| crystal | space group | case | theory | strain energy [meV per atom] | stress along the uniaxial loading direction (positive for tension) [GPa] |
|---|---|---|---|---|---|
| ZrO2 | P42/nmc | +1.5% uniaxial strain along [110], other dimensions held | GGA-PBEsol | 3.452 | 6.750 |